First-principles data

- WS2, sheet, -2% biaxial strain in its plane: DFT-PBE strain energy per atom 13.82 meV atom⁻¹, average in-plane stress (tensile positive) -3.836 N/m
- WMoS4, sheet, +1% biaxial strain in its plane: PET-OMat-S (machine-learned potential) strain energy per atom 2.764 meV atom⁻¹, average in-plane stress (tensile positive) 1.498 N/m
- CuLaOSe (space group No. 129), (001) biaxial strain, ε = +2%: DFT (LDA) strain energy per atom 6.252 meV atom⁻¹
- C3HfTi2 (space group No. 12), uniaxial strain ε = +1% along [100]: PET-MAD-S 1.6 (machine-learned potential) strain energy per atom 1.343 meV atom⁻¹, uniaxial stress (tension positive) 3.939 GPa